{"compound": "amorphous InGaZnO4 (cooled at 3 K/ps)", "system": "Ga atom (bonded to 5 O; 3.85 Å from the defect) at an O vacancy (charge 0; the missing O was bonded to 3 In; nearest metals In at 1.7 Å, In at 2.1 Å, In at 2.4 Å, Ga at 2.9 Å and Ga at 3.5 Å)", "method": "r2SCAN meta-GGA", "remark": "such values missed their lab check; a learned potential made the glass", "quadrupole coupling C_Q of ⁷¹Ga [MHz]": 6.7, "field-gradient asymmetry η": 0.38}
{"compound": "α-cristobalite SiO2(101) with 4.9 single silanols per nm²", "system": "band of the O-H stretch of OH bonded to Si (the higher in wavenumber of 2 such; one mode per cell) at the reacting site before the step O-SiH2I* + H2O → O-SiH2(OH)* + HI (earlier: SiH2I2 binds at O-H and loses I as HI), 1.6 nm² cell", "method": "DFT (PBEsol)", "remark": "not checked against measurements", "infrared intensity (per cell, field normal to the surface) [km/mol]": 37}